Simulation summary

## A-lanthana, complex formed by N substituting for O and N substituting for O, charge +2, spin 1, on the O site with 6 La at a mean 2.73 Å and the O site with 4 La at a mean 2.39 Å, about Cs symmetry, nucleus: La with 6 O at 2.31 to 2.75 Å and 1 N at 2.70 Å, 2.7 Å from the atom with the most spin
PBEsol on HSE06 geometries results
remark: the isotropic part lacks core polarization
isotropic ¹³⁹La hyperfine coupling a: 30.5 MHz
axial ¹³⁹La hyperfine coupling b (A∥ = a + 2b): 7.52 MHz